First-principles data

Within r2SCAN+rVV10, MoO2Cl2 adsorbed on bare amorphous HfO2 (coverage 0.84 per nm², intact) (remark: one small patch, and a learned potential made the glass) is found to have a shortest bond length between an Cl atom of the adsorbate and an Hf atom of the surface of 2.61 Å, a shortest bond length between an O atom of the adsorbate and an Hf atom of the surface of 2.09 Å, a shortest bond length between an Mo atom of the adsorbate and an O atom of the surface of 1.87 Å, a largest change in Mo-Cl bond length on adsorption of 0.348 Å and a largest change in Mo-O bond length on adsorption of 0.113 Å.